DFT results

Calculations on the CrRu5Al4(1 1 0) surface [P4/mmm, no. 123] (slab thickness = 6.3 Å) with r2SCAN (remark: doubtful) yield a net spin moment of 0.11 μ_B/atom.